alpha-GaN, vacancy–P complex (VN–PN), lowest formation energy configuration for each q by DFT-HSE06 (remark: not checked against measurements) → relaxation volume (charge +1, Fermi level at the valence band top) 13.4 Å³, relaxation volume (charge +1, Fermi level at the conduction band bottom) 19.5 Å³, slope of the formation energy with tensile biaxial strain in the (001) plane (charge +1, Fermi level at the valence band top) -230 meV/%, slope of the formation energy with tensile strain under uniaxial stress along [100] (charge +1, Fermi level at the valence band top, minimum over orientations) -107 meV/%, slope of the formation energy with tensile strain under uniaxial stress along [100] (charge +1, Fermi level at the valence band top, maximum over orientations) -44 meV/%
InGaZnO4 (No. 10), Li–Ga complex (LiZn–GaZn), ordered-cation model, ground-state structure for each q by DFT-HSE06 (remark: not checked against measurements) → relaxation volume (charge +1, Fermi level at the valence band top) -0.5 Å³, relaxation volume (charge +1, Fermi level at the conduction band bottom) 3.2 Å³
Cu (No. 225), substitutional Cr dopant (CrCu) by DFT-r2SCAN (remark: the same calculation in PBEsol missed its lab check) → relaxation volume 4.0 Å³, slope of the formation energy with tensile biaxial strain in the (111) plane -52 meV/%, slope of the formation energy with tensile strain under uniaxial stress along [100] -7 meV/%
β-Ga2O3, Cu atom occupying a Ga lattice site (CuGa), lowest formation energy configuration for each q by DFT-HSE06 (remark: not checked against measurements) → relaxation volume (charge 0) -1.0 Å³